According to DFT-r2SCAN, MnP-type PtGe (Pnma) has a bulk modulus of 160 GPa.
At the DFT-r2SCAN level, Sr4Zn4Sn19 (I-43m) shows a net moment of 0.0 μB/atom.
At the HSE06 with independent particles, at long wavelengths level, scheelite-type YCrO4 (wavelength: 193) shows a long-wave refractive index by independent particles on HSE06's bands of 2.18 and a long-wave birefringence by independent particles on HSE06's bands of 0.115.
At the Eliashberg theory (on r2SCAN's linear response, with PBEsol's spin-orbit correction) level, Pt3Te (I4/mmm) (spin-orbit: if heavy) shows a coherence length without defects in r2SCAN, with any correction for spin-orbit coupling of 660 nm and a product of λ and the phonons' mean square energy in r2SCAN, with any correction for spin-orbit coupling of 63 meV².
At the DFT-r2SCAN level, KAuBiBr (P-3m1) shows an energy of formation of -0.7 eV/atom.
According to Ziman's formula (on r2SCAN's electron-phonon coupling, with PBEsol's spin-orbit correction), HfOs (Pm-3m) (spin-orbit: if heavy) has a rise of the phonon-limited resistivity with temperature at 300 K in r2SCAN, with any correction for spin-orbit coupling of 0.363 % per K.
According to DFT-r2SCAN, TaV4C5 (I4/m) has a shear modulus of 211 GPa and a Young's modulus of 517 GPa.
At the r2SCAN+rVV10 level, the (210) face of Cs2KSb (F-43m) (remark: may be polar) shows a surface energy of 0.3 J/m2.